Simulation summary

crystal & space group & functional & remark & formation enthalpy [eV per atom] & measured \\
\hline
MnFe₂Ni & R3̄m & HSE06 & doubtful: it includes the strain energy of another functional's geometry & 0.47 & - \\
In₂S₃ (indium(III) sulfide) & P2₁/m & PBEsol & - & -0.57 & In2S3 (I41/amd): formation enthalpy = -355.8 kJ/mol (298 K) \\
Cs2K2NiO4 & Cm & HSE06 & - & -1.02 & - \\
Li₂BaSiTe₄ & I4̄2m & HSE06 & - & -1.04 & - \\